Computed values

The (0001) surface of Na3BaCa3 intermetallic in P-6m2 was studied in r2SCAN, where its surface energy equals 0.33 J/m2.